Crystal  System  Functional  Remark  Binding energy (positive if bound) relative to 2 separate atoms of interstitial H 3.5 Å into the amorphous SiO2 (Fermi level at the VBM of 4H-SiC) [eV]  Binding energy (positive if bound) relative to 2 separate atoms of interstitial H 3.5 Å into the amorphous SiO2 (Fermi level at mid-gap of 4H-SiC) [eV]  Binding energy (positive if bound) relative to 2 separate atoms of interstitial H 3.5 Å into the amorphous SiO2 (Fermi level at the CBM of 4H-SiC) [eV]
O vacancy with added 2 H near the interface of nitrided SiO2 on the polar faces of 4H-SiC  0.9 Å into the amorphous SiO2 from interface 1, the Si face, (0001), of 4H-SiC against nitrided SiO2  HSE06 hybrid DFT  one site in one model; not checked against measurements  -2.46  -0.08  2.03